When tetragonal PdPtCu2 (P4/mmm) is calculated with DFT (PBEsol) (remark: doubtful: the average over energy may be far from the value at the Fermi level itself, and can even change the other way), the N(E) within ~0.4 eV of E_F is 1.153 states/eV per atom.
We ran HSE06 hybrid DFT on double half-Heusler Ti2Ni2InSb and found that its formation energy per atom is -0.6 eV atom⁻¹.
We ran DFT (PBEsol) on tetragonal LaAuAl5Ga (P4mm) and found that its formation energy per atom is -0.4 eV atom⁻¹.
We ran r2SCAN+SOC on a neutral Au vacancy (V_Au) (next to 4 Au and 8 Pd) in tetragonal Pd4Au3Al (I4/mmm) (simulation box of 32 atoms) and found that its N(E) within ~0.4 eV of E_F is 0.364 states/eV per atom.
We ran SG4 on HfTi2AlN (Cmcm) (remark: doubtful: it includes the strain energy of another functional's geometry) and found that its formation energy per atom is -1.0 eV atom⁻¹.
We ran DD-RSH-CAM on cubic BaSrZrMnO6 (F-43m) (remark: not the ground state) and found that its total magnetic moment per atom is 0.3 μB/atom.
We ran rVV10 on a sheet of RhClI2 (C2/m) (2 layers) and found that its conduction band minimum below the vacuum level is 4.9 eV.
We ran DFT (PBEsol) on a (110) thin film of Co2Pt2NiAl (thickness ≈ 8 Å, Cu substituted for the outermost Al) and found that its average distance from each atom to its closest neighbor is 2.462 angstrom, its vertical height h between the lowest and highest atoms is 5.766 angstrom and its shortest interatomic distance between a substituted site and the remainder of the film is 2.444 angstrom.
We ran r2SCAN meta-GGA on orthorhombic Hf3Ti9Ga4N2 (Fmmm) and found that its N(E) within ~0.4 eV of E_F is 0.944 states/eV per atom and its energy relative to the composition-weighted average of Ti6Ga2N and Hf6Ga2N in their P4/mmm forms is 8.583 meV per atom.
We ran sX-LDA on the (11-20) surface of trigonal SrPb2Te3 (P-3m1) (6.9 Å thick layer) and found that its computed minimum direct band gap is 0.720 eV.
We ran MACE-MPA-0 (machine-learned potential) on monoclinic Li2IrI5Br (Cm) (remark: doubtful: it includes the strain energy of another functional's geometry) and found that its formation energy per atom is -0.8 eV atom⁻¹.
We ran BEEF-vdW on a neutral Ge vacancy (V_Ge) in hexagonal CuGe (P63/mmc) (simulation box of 32 atoms) and found that its N(E) within ~0.4 eV of E_F is 0.335 states/eV per atom.